Computed values

Within ωB97M-V/SMD//B3LYP-D4 with no outer waters, [CoCl$_{2}$(OH)(H$_{2}$O)$_{2}$]⁻ in aqueous solution (trigonal bipyramidal, quartet) is found to have a lowest Co–Cl Wiberg bond index of 0.29, a largest Co–Cl Wiberg bond order of 0.30, a Co–OH Wiberg bond index of 0.37, a min. Co–O(aqua) Wiberg bond order (WBO) of 0.08 and a max Wiberg BO for Co–aqua bonds of 0.14.